Computed values

1. MgMn4O8 (space group Pm): r2SCAN+U shifted to the HSE06 gap calculated onset above band gap 0.16 eV, onset of direct absorption at 10 per μm 2.91 eV, direct absorption at 589 nm 0.00 per μm, efficiency of an ideal solar cell 0.5 μm thick by direct absorption 7.8 %
2. RaSrBr4 (space group R-3m): r2SCAN+rVV10 electrons per atom (filled shells, Br 4p) 5.8, band centre from the valence band top (filled shells, Br 4p) -1.27 eV
3. Sr4InS5 (space group I4): r2SCAN+rVV10 field gradient Vzz (Sr) -1.32 ×10²¹ V/m², field gradient's asymmetry (Sr) 0.65, quadrupole coupling size (Sr) 9.73 MHz, highest NQR line (Sr) 1.57 MHz, field gradient Vzz (In) -0.76 ×10²¹ V/m², field gradient's asymmetry (In) 0.00
4. MgPdAu (space group Cmcm): r2SCAN nearest neighbours (Mg–Pd) 2.68 Å, nearest neighbours (Pd–Au) 2.82 Å